DFT (r2SCAN) run on orthorhombic ordered Ba1.5Ca0.5SnBi [#69] finished: formation energy per atom = -0.8 eV per atom
LAK run on Ga3AlN3Sb [P3m1] finished: formation energy per atom = -0.4 eV per atom
DFT (r2SCAN) run on TaZr2 [I4/mmm] finished: formation energy per atom = 0.2 eV per atom
DFT (LDA) run on rhombohedral In2HgSe2 [#166] (remark: doubtful: it relaxed to a cell whose proportions differ from the given one's by over 8%) finished: formation energy per atom = -0.3 eV per atom
DFT (LDA) run on PbGe3 [Cmcm] (remark: doubtful: it includes the strain energy of another functional's geometry) finished: formation energy per atom = 0.2 eV per atom
DFT (LDA) run on YSc2Rh3 [P4/mmm] finished: formation energy per atom = -0.9 eV per atom
AM05 run on rhombohedral ordered PbS0.2Se0.4Te0.4 [#160] (remark: doubtful: it includes the strain energy of another functional's geometry) finished: formation energy per atom = -0.4 eV per atom
DFT (LDA) run on HfTiZr2S2Se6 [P1] (remark: doubtful: it includes the strain energy of another functional's geometry) finished: formation energy per atom = -1.3 eV per atom
MS-B86bl run on orthorhombic Mo2NbSi6 [#21] finished: formation energy per atom = -0.5 eV per atom
DFT (LDA) run on orthorhombic ordered Ba0.75Sr0.25 [#65] finished: formation energy per atom = 0.0 eV per atom
LAK run on hexagonal InMn [#191] (remark: doubtful: it includes the strain energy of another functional's geometry) finished: formation energy per atom = 0.0 eV per atom
PET-OMat-S (machine-learned potential) run on ZnAgGaSe2S [P1] finished: formation energy per atom = -0.5 eV per atom
hybrid DFT (HSE06) run on Ag2CaPbBr6 [R3] finished: formation energy per atom = -1.2 eV per atom
r2SCAN+rVV10 run on monoclinic AlHg2AgSe3S [#8] finished: formation energy per atom = -0.5 eV per atom
DFT (r2SCAN) run on Cs3Ta2BiO9 [P-3m1] finished: formation energy per atom = -2.1 eV per atom
PET-OMat-S (machine-learned potential) run on orthorhombic Al4Pt5AgLa2 [#65] finished: formation energy per atom = -1.0 eV per atom
PET-OMat-S (machine-learned potential) run on IrRhSn4 [P4/mmm] finished: formation energy per atom = -0.4 eV per atom
hybrid DFT (HSE06) run on monoclinic Al6Ti3Zr2Hf [#12] finished: formation energy per atom = -0.4 eV per atom
PET-MAD-S 1.6 (machine-learned potential) run on In4GeS3 [I4/mmm] finished: formation energy per atom = -0.5 eV per atom
DFT (PBEsol) run on In3GaO6 [R3] finished: formation energy per atom = -1.7 eV per atom
PET-OMat-S (machine-learned potential) run on tetragonal HgK2Se2 [#139] finished: formation energy per atom = -0.9 eV per atom
DFT (LDA) run on rhombohedral AuLuTe2 [#166] (remark: doubtful: it includes the strain energy of another functional's geometry) finished: formation energy per atom = -0.6 eV per atom
r2SCAN+SOC run on rhombohedral Pt3Ru2 [#166] finished: formation energy per atom = 0.0 eV per atom
PET-OMat-S (machine-learned potential) run on tetragonal ordered Hf1.5Ti0.5Pd [#99] finished: formation energy per atom = -0.5 eV per atom
PET-OMat-S (machine-learned potential) run on triclinic V3NbSe10 [#1] finished: formation energy per atom = -0.5 eV per atom
DFT (LDA) run on rhombohedral TlLuS2 [#166] (remark: doubtful: it includes the strain energy of another functional's geometry) finished: formation energy per atom = -1.5 eV per atom
DFT (r2SCAN) run on trigonal HgCd2Se2Te [#156] finished: formation energy per atom = -0.5 eV per atom
hybrid DFT (HSE06) run on YAgAs [P-6m2] (remark: doubtful: it includes the strain energy of another functional's geometry) finished: formation energy per atom = -0.8 eV per atom
hybrid DFT (HSE06) run on trigonal Bi2TiSc3P2 [#156] finished: formation energy per atom = -1.1 eV per atom
PET-OMAD-S (machine-learned potential) run on InAlS2 [C2/m] finished: formation energy per atom = -0.8 eV per atom
DFT (LDA) run on CaPbSO6 [P312] finished: formation energy per atom = -1.7 eV per atom
MS2 run on monoclinic BiAgBaS3 [#11] (remark: doubtful: it includes the strain energy of another functional's geometry) finished: formation energy per atom = -0.9 eV per atom